First-principles data

Within WC, a neutral niobium-on-aluminum antisite defect in full-Heusler NbFe2Al (space group #225) (32-atom cell) (remark: doubtful: the moment doesn't fit the electron count, so bands are partly filled on this k-mesh) is found to have a total spin magnetic moment of the cell of 1.772 μB and a largest atomic spin magnetic moment of 0.171 μB.
Within DFT-PBE, the (100) surface plane of tetragonal Ga3AsSb2 (space group #119) (4.2 Å film) (remark: doubtful: it includes the strain energy of another functional's geometry) is found to have a surface energy γ of 0.4 J m-2.
Within PET-OMat-S (machine-learned potential), a neutral yttrium-on-magnesium antisite defect in hexagonal MgY2Te4 (space group #187) (28-atom cell, from the pure elements) is found to have a formation energy of -1.0 eV.
Within DFT (r2SCAN), a neutral fluorine interstitial in rutile ZnF2 (24-atom cell) is found to have a total spin magnetic moment of the cell of 1 μB and a largest atomic spin magnetic moment of 0.443 μB.
Within DFT-PBEsol, the (010) surface plane of monoclinic RbBSe3 (space group #14) (18.4 Å film) is found to have a surface energy γ of 0.1 J m-2.
Within DFT (LDA), the (100) surface plane of tetragonal Li3SbO4 (space group #139) (6.2 Å film) is found to have a conduction band minimum below the vacuum level of 4.6 eV.
rhombohedral Sr3CaAl6O13 (space group #160) was studied in SevenNet-l3i5 (machine-learned potential), where its G_VRH equals 31.32 GPa, its Young's modulus E in the Hill approximation equals 83.69 GPa, its largest normal-mode wavenumber at the simulation cell's Brillouin-zone center equals 855.5 1/cm and its E_mix (ref. Ca4Al6O13 and Sr4Al6O13, both I-43m) equals 3.241 meV atom⁻¹.
Within DFT (LDA), monoclinic Hf2Nb4C5 (space group #5) (remark: doubtful: it includes the strain energy of another functional's geometry) is found to have a formation energy from the elements of -0.8 eV atom⁻¹.